{"compound": "SnPd2Sc2", "space_group": "P4/mbm", "system": "(1 0 0)-oriented surface, film 3.7 angstroms in thickness", "method": "r2SCAN+SOC", "remark": "doubtful: it includes the strain energy of another functional's geometry", "surface energy γ [J m-2]": 1.40}
{"compound": "CdSnO2", "space_group": "P21/m", "system": "In substituting for Sn (site 1 of 2), 1 in 8", "method": "rVV10", "net spin magnetic moment per cell [Bohr magnetons]": 1, "max. atomic spin moment ms [Bohr magnetons]": 0.068}
{"compound": "GaNbHf2", "system": "(110)-cut slab, ≈7 Å thick, Ga → In substitution at the outermost Ga sites", "method": "HSE06 hybrid DFT", "theoretical electronic band gap [eV]": 0.00}
{"compound": "GaNiPtSc", "space_group": "P-6m2", "system": "(11-20)-oriented surface, film 10.4 angstroms in thickness", "method": "BEEF-vdW", "remark": "doubtful: it includes the strain energy of another functional's geometry", "surface energy γ [J m-2]": 1.42}